With PBEsol, we obtain for Hf$_\text{Y}$ in YCu$_2$Al$_3$ in P6/mmm (1 in 6) a substitutional energy of 1.39 eV.

With rev-vdW-DF2, we obtain for As$_\text{Se}$ in TiPt$_2$S$_5$Se in P3m1 (1 in 4) (remark: doubtful: it includes the strain energy of another functional's geometry) a substitutional energy of 1.46 eV.

Calculations on Sc$_\text{Ta}$ (14-fold site) in Ta$_5$Al$_3$ in Fmmm (1 in 20) with r2SCAN+rVV10+SOC (remark: doubtful: it includes the strain energy of another functional's geometry) yield a substitutional energy of 0.56 eV.

Calculations on Se$_\text{Al}$ in Rh2O3(II)-type Al$_2$O$_3$ (1 in 16) with HSE06 yield a substitutional energy of 10.35 eV.